DFT results

hybrid DFT (HSE06) predicts that orthorhombic SnGeSe4 [Cmmm, orthorhombic] has a mean density of states in a window of roughly ±0.2 eV centred on EF of 0.110 states/eV per atom.

OFR2 gives monoclinic SnTiS3Se [Pm, monoclinic] (pressure: 4 GPa) a mean density of states in a window of roughly ±0.2 eV centred on EF of 0.225 states/eV per atom.

AM05 gives tetragonal Zn4Pt2Rh [I4/mmm, tetragonal] (remark: doubtful) a mean density of states in a window of roughly ±0.2 eV centred on EF of 0.316 states/eV per atom.

DFT (r2SCAN) gives orthorhombic Eu4SSe2Te [Cmmm, orthorhombic] a mean density of states in a window of roughly ±0.2 eV centred on EF of 1.364 states/eV per atom, an electron spin polarization in an energy window around EF of 99.43 % and a maximum atom-resolved spin moment of 6.882 Bohr magnetons.

r2SCAN+SOC gives tetragonal Sn3IrCa [I4mm, tetragonal] a mean density of states in a window of roughly ±0.2 eV centred on EF of 0.374 states/eV per atom.

r2SCAN+SOC predicts that LuRu3B2 [P6/mmm] has a mean density of states in a window of roughly ±0.2 eV centred on EF of 0.597 states/eV per atom.

rev-vdW-DF2 gives CsCl-type ruthenium aluminide (uniaxial [111] strain of -3%) a mean density of states in a window of roughly ±0.2 eV centred on EF of 0.774 states/eV per atom, a ⟨vF⟩ of 5.653 10⁵ m/s, a strain energy Es of 13.28 meV per atom and a uniaxial stress (+ tensile, − compressive) of -10.97 GPa.

DFT (r2SCAN) gives orthorhombic AlZn3Zr2 [Pmm2, orthorhombic] a mean density of states in a window of roughly ±0.2 eV centred on EF of 0.484 states/eV per atom.

optB88-vdW gives rhombohedral SnCuS3 [R-3, rhombohedral] (uniaxial [0001] strain of -1.5%) a mean density of states in a window of roughly ±0.2 eV centred on EF of 0.733 states/eV per atom.

r2SCAN+rVV10 gives cubic CuPd2Cd [Fm-3m, cubic] (keeping the ZnPd2Cu lattice) a mean density of states in a window of roughly ±0.2 eV centred on EF of 0.182 states/eV per atom and a ⟨vF⟩ of 9.777 10⁵ m/s.

DFT (LDA) gives cubic MgCo [Pm-3m, cubic] a mean density of states in a window of roughly ±0.2 eV centred on EF of 1.513 states/eV per atom, a ⟨vF⟩ of 2.586 10⁵ m/s, an electron spin polarization in an energy window around EF of -70.51 % and a maximum atom-resolved spin moment of 0.588 Bohr magnetons.

DFT-PBEsol predicts that orthorhombic Cu2Si [Cmcm, orthorhombic] has a mean density of states in a window of roughly ±0.2 eV centred on EF of 0.197 states/eV per atom, a G_Hill of 70.10 GPa, a Young's modulus E in the Hill approximation of 183.1 GPa, an isotropically averaged Drude plasma energy of 5.347 eV, a (ρλ)_avg over directions of 15.55 10⁻¹⁶ Ω m² and a total-energy difference E − E_P-62m of -17.37 meV per atom.

rMS-RPBEl predicts that rhombohedral AlNb2C [R-3m, rhombohedral] (ε_biax = +1.5% in the (0001) plane) has a mean density of states in a window of roughly ±0.2 eV centred on EF of 0.526 states/eV per atom and a ⟨vF⟩ of 4.296 10⁵ m/s.

DFT (LDA) gives orthorhombic AgPdRhTi [Pmmm, orthorhombic] a mean density of states in a window of roughly ±0.2 eV centred on EF of 0.340 states/eV per atom and a ⟨vF⟩ of 2.834 10⁵ m/s.

DFT-PBEsol gives tetragonal WCu3As2 [P-4m2, tetragonal] a mean density of states in a window of roughly ±0.2 eV centred on EF of 0.305 states/eV per atom, a G_Hill of 39.22 GPa, a Young's modulus E in the Hill approximation of 108.2 GPa, a C11 of 181.8 GPa, a C12 of 117.7 GPa and a C13 of 122.6 GPa.

N12 predicts that tetragonal Au3Pd [I4/mmm, tetragonal] has a mean density of states in a window of roughly ±0.2 eV centred on EF of 0.316 states/eV per atom, a ⟨vF⟩ of 9.356 10⁵ m/s, an isotropically averaged Drude plasma energy of 7.087 eV, an unscreened plasma energy in the basal plane of 7.083 eV, a Drude ħω_p (c-axis component) of 7.096 eV and a (ρλ)_avg over directions of 9.910 10⁻¹⁶ Ω m².

DFT-PBEsol predicts that tetragonal AuMoTi [P4/nmm, tetragonal] has a mean density of states in a window of roughly ±0.2 eV centred on EF of 0.520 states/eV per atom, an isotropically averaged Drude plasma energy of 4.294 eV, an unscreened plasma energy in the basal plane of 4.479 eV, a Drude ħω_p (c-axis component) of 3.897 eV, a (ρλ)_avg over directions of 13.03 10⁻¹⁶ Ω m² and an in-plane ρ0 × λ (⊥ c) of 12.27 10⁻¹⁶ Ω m².

BEEF-vdW gives hexagonal SnHgSr [P63mc, hexagonal] (+2% axial strain along [0001] at fixed cross-section) a mean density of states in a window of roughly ±0.2 eV centred on EF of 0.217 states/eV per atom, a strain energy Es of 1.090 meV per atom and a uniaxial stress (+ tensile, − compressive) of 0.580 GPa.

DFT (LDA) predicts that 3R-TaSe2 [R3m] has a mean density of states in a window of roughly ±0.2 eV centred on EF of 0.817 states/eV per atom and a ⟨vF⟩ of 2.643 10⁵ m/s.

MVS gives cubic Ni5Ta [F-43m, cubic] (uniaxial [111] strain of +1.2%) a mean density of states in a window of roughly ±0.2 eV centred on EF of 0.762 states/eV per atom.

PBEsol+SOC gives cubic ZnPtCoZr [F-43m, cubic] a mean density of states in a window of roughly ±0.2 eV centred on EF of 0.447 states/eV per atom, a maximum atom-resolved spin moment of 0.989 Bohr magnetons and a largest absolute orbital contribution to an atom's magnetic moment of 0.035 Bohr magnetons.

DFT-PBEsol predicts that rhombohedral CoV3Hf2 [R-3m, rhombohedral] has a mean density of states in a window of roughly ±0.2 eV centred on EF of 0.820 states/eV per atom, a G_Hill of 63.03 GPa, a Young's modulus E in the Hill approximation of 169.1 GPa, a C11 of 249.0 GPa, a C12 of 123.3 GPa and a C13 of 150.7 GPa.

DFT (r2SCAN) predicts that tetragonal Bi2Sn2ZrTi [P4mm, tetragonal] has a mean density of states in a window of roughly ±0.2 eV centred on EF of 0.496 states/eV per atom.

HSEsol predicts that tetragonal Ag3ScSr2 [P4/mmm, tetragonal] has a mean density of states in a window of roughly ±0.2 eV centred on EF of 0.645 states/eV per atom, a G_Hill of 19.01 GPa, a Young's modulus E in the Hill approximation of 49.63 GPa, a C11 of 59.90 GPa, a C12 of 38.43 GPa and a C13 of 27.53 GPa.